Computed values

Q: What does r2SCAN+rVV10 give for a Cl atom (bonded to Al, and to Cu of the surface; one of 2 alike) of intact adsorbed AlMeCl2 on bare Cu(111) (coverage 1.14 per nm²)?
A: The bond length Cl-Al is 2.23 Å, the bond length Cl-Cu (to the surface) is 2.46 Å and the height above the adsorbate-free surface's top heavy atom is 2.5 Å.